crystal, symmetry, case, functional, remark, result
La3PtCu, C2/m, -, DFT-r2SCAN, -, "3d-projected electron count per Cu site in the occupied bands 9.7; copper 3d band centre (filled states only, Fermi level at zero) -3.24 eV"
yttrium zirconate (Y2Zr2O7), C2/m, -, r2SCAN shifted to the HSE06 gap, -, refractive index along c* at a wavelength of 589 nm 1.85; b-axis refractive index at 589 nm 1.87; refractive index na at 589 nm 1.89
HfZrBiSb, P-3m1, 121Sb Mössbauer spectrum, r2SCAN+rVV10, -, mean isomer shift δ with respect to InSb 1.95 mm/s
Cs4ZnBi2, C2221, -, r2SCAN+rVV10, -, EFG tensor eigenvalue Vzz for Zn -13.5 ×10²¹ V/m²; EFG asymmetry parameter η at the Zn site 0.00; absolute value of the nuclear quadrupole coupling constant of zinc 39.7 MHz; highest-frequency Zn NQR line 11.9 MHz; EFG tensor eigenvalue Vzz for Bi 28.4 ×10²¹ V/m²; EFG asymmetry parameter η at the Bi site 0.51
BaLa2RuO7, P21/c, -, DFT-r2SCAN, -, absolute value of the nuclear quadrupole coupling constant of ruthenium 92.7 MHz; highest-frequency Ru NQR line 27.3 MHz
thiospinel Co2FeS4, -, -, DFT-r2SCAN, -, density ρ 4.65 g cm⁻³
Cu3MgFe2O8, R-3m, -, DFT-r2SCAN, -, Curie transition temperature 746 K; magnetic transition temperature from mean-field theory (MFT) 873 K; θCW 873 K; total magnon bandwidth W_mag 223 meV
CaCuMg6O8, P4/mmm, -, r2SCAN+U, -, ε′(633 nm) 2.9; ε2 at 633 nm 0.22
SrZnC, C2/m, -, DFT-r2SCAN, -, spectral reflectance R(λ) at 450 nm 46 %; spectral reflectance R(λ) at 550 nm 56 %; spectral reflectance R(λ) at 633 nm 56 %; spectral reflectance R(λ) at 650 nm 56 %
C6H5N3O3, P21/c, -, r2SCAN+rVV10, -, energy above the convex hull 482 meV atom⁻¹; E_coh 4.85 eV per atom; density ρ 1.62 g cm⁻³
Sr3Mg7Ge4, C2/m, -, DFT-r2SCAN, -, spectral reflectance R(λ) at 450 nm 53 %; spectral reflectance R(λ) at 550 nm 51 %; spectral reflectance R(λ) at 633 nm 50 %; spectral reflectance R(λ) at 650 nm 50 %
BaGdCl5, C2/c, -, r2SCAN+rVV10, -, shear modulus μ 18.4 GPa; Young's modulus 48.6 GPa; Poisson ratio (ν) 0.32; density ρ 4.37 g cm⁻³; bulk modulus of elasticity 44.5 GPa; universal elastic anisotropy (AU) 0.77
Ti8C3N4, C2/m, -, DFT-r2SCAN, "metallic, and in good metals electrons carry most of the heat", Wiedemann–Franz estimate of κe at T = 300 K 33 W/m-K; bulk modulus divided by modulus of rigidity 1.41; longitudinal sound velocity vL 9.91 km/s; S-wave velocity VS 5.99 km/s; mean sound speed 6.62 km/s; characteristic Debye temperature Θ 904 K; κ_min 2.6 W/m-K
CaMn6Ge6, P6/mmm, -, DFT-r2SCAN, -, "volume dependence of the magnetic moment, ∂ln m/∂ln V 1.15; bulk modulus of elasticity 114 GPa"
C22H10Br2F4, P-1, -, r2SCAN+rVV10, -, incompressibility 12 GPa
Ta2NbZn, P4/mmm, -, DFT-r2SCAN, -, ε′(633 nm) -2.5; ε2 at 633 nm 27